First-principles data

According to HSE06 ΔSCF, a Si atom (bonded to 4 O at 1.62 to 1.63 Å; 5.8 Å into the amorphous SiO2 from the interface) in a stack of amorphous La2O3 on an amorphous SiO2 substrate (remark: atoms' shifts narrowly missed their lab check; one small model of the interface; the frozen core made Si's shifts 12% too large in test molecules) has a ΔBE(Si 2p) vs. the amorphous SiO2 interior mean of -0.13 eV.
At the RPBE + transition-state theory with r2SCAN vibrations level, an adsorbed Ru atom on Si-terminated RuSi(210) (CsCl type) (ideal cut, lowest-energy termination) (remark: the same calculation in r2SCAN missed its lab check on pure metals' adatoms; uses lower magnetic states in which it wasn't relaxed; this ideal face wouldn't be stable in equilibrium) shows a log10 of the defect diffusion coefficient along [001] in cm²/s at 300 °C of -12.6, a lg(δD) for surface mass transport parallel to [001], δD in cm³/s, T = 100 °C, stoichiometric crystal of -37.5, a lg(δD) for surface mass transport parallel to [001], δD in cm³/s, T = 300 °C, stoichiometric crystal of -27.7 and a lg(δD) for surface mass transport parallel to [001], δD in cm³/s, T = 400 °C, stoichiometric crystal of -24.9.
At the PBE0-D3(BJ) on r2SCAN+rVV10 geometries level, the reaction La-O + HF → La-F + H-O of one molecule with one La-O bond in a-LaAlO3 (at one 2.53 Å bond picked for a low transition state, with the attacked La bonded to 6 O, and the leaving O to 1 Al and 3 La at angles of 96°, 98° and 174° to the bond) (remark: the same calculation in r2SCAN+rVV10 missed its lab check on reaction energies; a learned potential made the glass; other bonds change too; the search is unsure in glasses with a metal; the molecule falls apart with no barrier; the attacked bond doesn't fully break) shows a ΔE_r with respect to the isolated gas molecule and the empty glass host (exothermic if < 0) of -1.97 eV.
According to r²SCAN, a nearest-neighbor Na_Zn–v_O pair in wurtzite zinc oxide (P63mc) (charge -1, atom: Zn with 3 O at 2.01 to 2.03 Å and 2 Zn at 2.72 to 2.73 Å, 1.7 Å from the defect) (remark: the vacancy's electrons may be shared out unevenly) has a ground-state Bader charge of Zn of 0.86 e and a Δq_Bader(Zn) relative to the pristine bulk of -0.41 e.
At the ωB97M-V//PBE0-D3(BJ) level, the gas-phase reaction ZnH(OiPr) → ZnH2 + Me2CO (remark: not checked against measurements) shows a ΔH^‡(298 K), single step of 129.5 kJ mol⁻¹, a Gibbs activation energy of the one-step reaction at 298 K and 1 bar of 131 kJ mol⁻¹, a Gibbs activation energy of the one-step reaction at 500 K and 1 bar of 131 kJ mol⁻¹ and a Gibbs activation energy of the one-step reaction at 700 K and 1 bar of 131 kJ mol⁻¹.
According to r²SCAN, an O atom (bonded to 2 Ga and 1 Zn; 3.92 Å from the defect) at interstitial H (charge +1; as a hydroxyl; nearest metals Ga at 2.4 Å, In at 2.7 Å, In at 2.7 Å, Ga at 3.0 Å and Zn at 3.3 Å) in amorphous 1:3:2 indium-gallium-zinc oxide (remark: not checked against measurements; a learned potential made the glass; without the cell's charged background, about 0.2 eV higher per unit of positive charge; with the core hole its sign may differ) has an initial-state ΔBE(O 1s) vs. the O mean in the defect-free film of 0.15 eV and an initial-state chemical shift of the O 1s XPS binding energy from the same atom's defect-free value of 0.07 eV.
At the HSE06 on r2SCAN geometries level, a Ga atom (bonded to 5 O; 3.23 Å from the defect) at interstitial H (charge -1; as H on metal; nearest metals Ga at 1.7 Å, Ga at 1.8 Å, Ga at 2.5 Å, In at 2.8 Å and Ga at 3.2 Å) in amorphous InGaZnO4 generated with a cooling rate of 270 K/ps (remark: such values missed their lab check; a learned potential made the glass; usually not the lowest form at this charge; includes a lasting rearrangement of the glass; the sign means little, as η is near 1) shows a quadrupole interaction constant C_Q of the ⁷¹Ga nucleus of -22.9 MHz.
At the r2SCAN-D4//ωB97X-D3(BJ) level, the gas-phase dissociative ionization e⁻ + Mo(EtCp) → Mo⁺ + EtCp + 2 e⁻ (remark: not checked against measurements) shows an E_th (thermochemical, 0 K) of 9.47 eV.
At the rev-vdW-DF2 level, the reaction SiF2* → SiF* + F* on Mo(110) (remark: this method missed its lab check) shows a barrier height from the adsorbed reactant to the transition state of 0.30 eV and an energy of the activated complex relative to the reactant in the gas phase of -2.10 eV.
According to r²SCAN, the 14 non-hydroxyl O atoms (those within 4 Å of the defect) at interstitial H (charge -1; as a hydroxyl; nearest metals Ga at 2.4 Å, Ga at 2.7 Å, In at 2.7 Å, Ga at 2.8 Å and Ga at 3.1 Å) in amorphous In-Ga-Zn oxide (In:Ga:Zn = 2:1:1) (remark: not checked against measurements; a learned potential made the glass; the structure isn't a minimum in HSE06; it may ionize in a larger cell; metals trap two of the electrons, and in HSE06 such forms are almost never as stable as charge +1; without the cell's charged background, about 0.2 eV higher per unit of positive charge) has a site-averaged initial-state O 1s CLBE shift relative to the same sites without the defect of -0.16 eV.
At the optB88-vdW//rev-vdW-DF2 level, an adlayer of EtCp on Ru(10-15) (1.35 nm² cell) (remark: not checked against measurements; a forced packing, past saturation) shows an E_f per adsorbate at 3.7 nm⁻² (average, referenced to CH4(g) and H2(g)) of 5.34 eV and an E_f per adsorbate at 4.4 nm⁻² (average, referenced to CH4(g) and H2(g)) of 5.91 eV.
According to r2SCAN+rVV10, the ligand transfer F* + SiCl(CH3)3 → Cl* + SiF(CH3)3, which hands Cl to a top Hf atom (originally bonded to 6 F) on (100) HfF4 surface (1.52 nm² cell) has a r(Cl-Hf) at the TS, bond formed of 2.46 Å, a r(Si-F) at the TS, bond formed of 2.13 Å, an interatomic Si-Cl distance in the activated complex (bond cleaved by the reaction) of 2.68 Å, an interatomic F-Hf distance in the activated complex (bond cleaved by the reaction) of 2.00 Å and a lower-bound estimate of the imaginary harmonic frequency at the transition state of 176 cm-1.
According to r2SCAN + Boltzmann transport with a constant mean free path, rhombohedral Li-In compound Li3In2 (R-3m) (r2SCAN structure) (remark: this method missed its lab check) has an ordinary R_H at 295 K (H ∥ a, low-field limit, negative if electron-like) of 2.57 ×10⁻¹⁰ m³/C, a R_H (ordinary, B → 0, B ∥ c, T = 295 K, negative if electron-like) of 5.60 ×10⁻¹⁰ m³/C and a direction-averaged ordinary low-field Hall coefficient R_H at 295 K (negative for electrons) of 3.58 ×10⁻¹⁰ m³/C.
At the r2SCAN+rVV10 level, one Co atom on free-standing monolayer 1H-MoSe2 with one Se vacancy in the upper face (where it lands from above) shows a Bader effective charge of Co, positive for electron loss of 0.14 e, a Hirshfeld spin moment of Co of 1.78 Bohr magnetons, a M_tot of 1 Bohr magnetons and a minimum Co–Mo separation of 2.49 Å.
According to CCSD(T)//ωB97X-D3(BJ), the gas-phase dissociative ionization e⁻ + MoOCl(NH2) → MoCl(NH2)⁺ + O + 2 e⁻ (remark: not checked against measurements; some of this molecule's thresholds have a large triples correction; a ground state's spin is unsure) has an E_th (thermochemical, 0 K) of 14.30 eV.
At the r2SCAN+rVV10 level, SiH4 on the Ge(100)-(2×1):H surface, one H on every dimer atom (coverage 0.78 per nm², intact) shows a shortest non-bonded adsorbate Si to surface H distance of 2.99 Å and a largest Δd(Si-H) on adsorption of 0.004 Å.
At the r2SCAN-D4//PBE0-D3(BJ) level, the gas-phase reaction ZnMe2(OMe2) → ZnMe2 + Me2O (remark: not checked against measurements) shows a DH_298 (bond dissociation enthalpy) of 24.4 kJ mol⁻¹.
According to LAK on r2SCAN geometries, Mo-substituted SnO2 (P42/mnm, 3.12% of the Sn sublattice, dopant concentration 8.6×10²⁰ cm⁻³) (periodic array of neutral dopants, at the undoped r2SCAN lattice, no spin-orbit coupling) (remark: not checked against measurements) has a relative conduction band velocity at E_F assuming one electron per dopant (doped over undoped, with the dopant-array band-folding correction) of 0.98, a conduction-band spectral weight after unfolding, at the energy one electron per impurity atom would reach of 97 %, a Mo-projected weight of the conduction band at the E_F expected for one electron per dopant of 0.5 % and a projected weight of the undoped conduction band on the atom to be replaced, at the level one electron per dopant would reach of 1.8 %.
At the r2SCAN+rVV10 level, the etch step (*Si)SiF3 + H2O2(g) → *Si(OH) + SiF3(OH)(g) (H2O2 breaking the last Si-Si back bond; once the site has reacted with 2 HF) on Si(100)-(2×1):H with one H on each dimer atom (1.18 nm² cell) (remark: not checked against measurements) shows a ΔE_ads before reaction (negative if bound) of -0.36 eV and an energy of reaction between the separated reactants and the separated products of -5.19 eV.
At the HSE06+D3(BJ) level, an O dangling bond (backed by three Hf) near the interface of amorphous HfO2 on monolayer MoS2 (1.5 Å into the amorphous HfO2 from interface 2) (remark: one site in one model) shows a net magnetic moment (spin only) in charge state -1 of 0.00 Bohr magnetons, a shortest interatomic distance from the O atom to a bonded neighbour, Hf, charge state -1 of 2.069 Å and an IAO atomic charge of O for the defect in charge state -1 of -0.82 e.
At the HSE06 level, a Mo_Ga center in wurtzite gallium nitride (in its lowest form at each charge) (remark: not checked against measurements) shows a (+2/+1) charge transition level above the VBM at -1.5% hydrostatic volume change of 1.236 eV, a (+2/+1) charge transition level above the VBM at +1.5% hydrostatic volume change of 1.260 eV, a (+2/+1) charge transition level above the VBM at -2% biaxial strain in the (001) plane of 1.165 eV, a (+2/+1) charge transition level above the VBM at +2% biaxial strain in the (001) plane of 1.193 eV, a (+2/+1) charge transition level above the VBM at -1% strain under uniaxial stress along [100], most favorable defect orientation of 1.206 eV and a (+2/+1) charge transition level above the VBM at +1% strain under uniaxial stress along [100], most favorable defect orientation of 1.232 eV.
According to ωB97M-V//ωB97X-D3(BJ), the gas-phase dissociation Sn(NEtMe)2⁻ → Sn(NEtMe) + NEtMe⁻ (remark: not checked against measurements) has a ΔE of dissociation at 0 K of 2.43 eV.
According to one-shot HSE06 on r2SCAN+rVV10 orbitals and geometries, a Pca2_1 ZrO2 (010) slab in vacuum (4 cation layers) (polar axis c, with 2 H2O taken up on each face per 27 Å² cell) (remark: this method missed its lab check; it may have no barrier to the lower form; sensitive to the arrangement of H; only metastable; the k-mesh can miss a band edge) has an IE from the bulk valence band edge (two-face mean) of 7.95 eV.
At the transition-state theory on r2SCAN+rVV10 level, the reaction O-H* + Ru(tmm)(CO)3 → O-Ru(CO)3(tmm·H)* (Ru(tmm)(CO)3 = tricarbonyl(trimethylenemethane)ruthenium) at a full inhibitor layer of CF3COOH (bound by CF3COOH + OH* → C2O2F3* + H2O; 3.4 per nm²) on amorphous SiO2 with 4.1 OH per nm² (1.45 nm² cell, gas at 10 Pa) (remark: not checked against measurements; a higher saddle may lie on the way; from a constrained structure, not a true saddle; one patch of a glass that a learned potential made; the slab has a lower form; with estimated vibrations) shows a log10 of the pre-exponential factor for the reaction from the adsorbed state in s⁻¹ at 250 °C of 11.9 and a log10 k_fwd (k_fwd in s⁻¹, adsorbed reactant) at 250 °C of -4.8.
At the B3LYP-D4/C-PCM with no outer waters level, aqueous-phase [Co(C3H6NO2)(H2O)4]+ (octahedral, quartet, ligand bound by 1 amine N and 1 carboxyl O; ligand, in any protonation state: β-alaninate) shows a highest normal-mode frequency (harmonic) of 3831 cm-1.
According to binary-encounter-Bethe (BEB) theory on Hartree-Fock orbitals with an ωB97M-V threshold, gaseous Bi(NMe2) (name: (dimethylamido)bismuth) (remark: not checked against measurements; its ionization threshold is unsure; a ground state's spin is unsure) has a peak electron-impact TICS of 12.8 Å² and an E(σ_max) for electron-impact ionization of 64 eV.
At the PBE0-D3(BJ)//ωB97X-D3(BJ) level, the gas-phase dissociative ionization e⁻ + CCl2I2 → CClI2⁺ + Cl + 2 e⁻ shows an E_th (thermochemical, 0 K) of 10.38 eV.
According to PBEsol ΔSCF on r2SCAN+rVV10 geometries, a Zr atom (bonded to 3 N and 5 C) of gaseous (cyclopentadienyl)tris(dimethylamido)zirconium (ZrCp(NMe2)3) (isolated molecule) (remark: its lab check passed, but lacked some of these elements; its calibration, in a metal, may not carry over; less sure for a transition metal in a compound) has an E_B(Zr 3d5/2) (E_vac = 0, calibrated to one experimental line) of 185.19 eV.
According to binary-encounter-Bethe (BEB) theory on Hartree-Fock orbitals with an ωB97M-V threshold, gaseous PF5 (name: phosphorus pentafluoride) (remark: not checked against measurements; its ionization threshold is unsure) has a total electron ionization cross section at 20 eV of 0.316 Å², a total electron ionization cross section at 30 eV of 2.15 Å², a total electron ionization cross section at 50 eV of 4.69 Å², a total electron ionization cross section at 70 eV of 5.93 Å², a total electron ionization cross section at 100 eV of 6.65 Å² and a total electron ionization cross section at 200 eV of 6.41 Å².
At the a collision-limit estimate on ωB97M(2)//PBE0-D3(BJ) level, the gas-phase reaction Ti(NMe2)3(OAc) → Ti(NMe2)3 + OAc (remark: not checked against measurements) shows a log10 of an upper bound on the high-pressure rate constant in s⁻¹ at 200 °C of -35.1, a log10 of an upper bound on the high-pressure rate constant in s⁻¹ at 300 °C of -25.5 and a log10 of an upper bound on the high-pressure rate constant in s⁻¹ at 400 °C of -18.7.
At the ωB97M-V//ωB97X-D3(BJ) level, gaseous SiCl2(NMe3) (name: dichloro(trimethylamine)silicon) (remark: not checked against measurements) shows a vertical IP of 8.18 eV, an adiabatic ionization energy (AIE) of 7.42 eV, an adiabatic electron affinity EA_ad (anion fragments into a weakly bound complex) of 0.06 eV and a VDE of the anion (dissociated into weakly bound fragments) of 2.88 eV.
According to r2SCAN ΔSCF on r2SCAN+rVV10 geometries, a Cl atom (in CH3Cl2Si; bonded to Si; one of 2 alike) of reacted SiMeCl3 (split into CH3Cl2Si (on O) and Cl (with no bond to the surface)) on a-Al2O3 with OH coverage of 7.2 nm⁻² (coverage 0.90 per nm²) (remark: its lab check passed, but had no case like this; one small patch, and a learned potential made the glass; the surface is metastable, as it has a lower form; other products may be lower) has a binding energy E_b of the chlorine 2p3/2 level with respect to the vacuum level of the surface without adsorbates (calibrated to one measured line) of 205.05 eV.